DFT results

When SiGe3O8 (space group Immm) (-1% biaxial strain in the (001) plane) is calculated with PET-OMat-S (machine-learned potential), the volume is 9.2 Å³ per atom. We ran SevenNet-l3i5 (machine-learned potential) on CoNiTe₂ (space group P3̄m1, no. 164) (uniaxial [0001] strain of +2%) and found that its volume is 18.1 Å³ per atom. We ran DFT-PBEsol on AlB2-type niobium diboride (space group P6/mmm, no. 191) ((0001)-plane biaxial strain: +2.4%) and found that its volume is 9.4 Å³ per atom. We ran MACE-MPA-0+D3(BJ) (machine-learned potential) on Mg₄ZrTiO₈ (space group C2/m, no. 12) (uniaxial [001] strain of +4.5%) and found that its volume is 11.6 Å³ per atom.